First-principles data

[DFT-r2SCAN] rhombohedral BiGaO₃ (R3c): total (electronic + ionic) dielectric constant = 37.9
[DFT-r2SCAN] tetragonal AgCNH₂S₂ (I4̄2d): total (electronic + ionic) dielectric constant = 8.7
[DFT-r2SCAN] monoclinic CuAuSe₂S₂ (P2₁/m): total (electronic + ionic) dielectric constant = 16.2
[DFT-r2SCAN] orthorhombic BaBi₂O₆ (Fddd): total (electronic + ionic) dielectric constant = 12.1
[r2SCAN and r2SCAN+rVV10] GaS2 (P-1): total (electronic + ionic) dielectric constant = 8.6
[DFT-r2SCAN] MgHfIrAl (F-43m): total (electronic + ionic) dielectric constant = 33.2
[DFT-r2SCAN] monoclinic ScMo₂O₇F (P2/c): total (electronic + ionic) dielectric constant = 15.4
[r2SCAN+U+rVV10 and HSE06] CoMnSe2 (P-4m2): total (electronic + ionic) dielectric constant = 9.4
[DFT-r2SCAN] rhombohedral BaPtF₆ (barium hexafluoroplatinate(IV)) (R3̄): total (electronic + ionic) dielectric constant = 7.4
[r2SCAN and HSE06] triclinic AgTiMoO₆ (P1): total (electronic + ionic) dielectric constant = 24.2
[r2SCAN and HSE06] orthorhombic Gd₇YO₁₂ (I2₁2₁2₁): total (electronic + ionic) dielectric constant = 14.1
[r2SCAN+rVV10 and HSE06] triclinic C₁₈H₁₆MnN₅O₄ (P1̄): total (electronic + ionic) dielectric constant = 5.0
[r2SCAN and HSE06] AgMg2WO6 (P1): total (electronic + ionic) dielectric constant = 21.3
[r2SCAN+U and HSE06] monoclinic Sr₂Ni(SeO₃)₂Cl₂ (P2₁/c): total (electronic + ionic) dielectric constant = 10.4
[DFT-r2SCAN] Sr2BN2I (P21/m): total (electronic + ionic) dielectric constant = 7.6
[r2SCAN+U and HSE06] monoclinic Ca₂CrAsO₆ (P2₁/m): total (electronic + ionic) dielectric constant = 53.7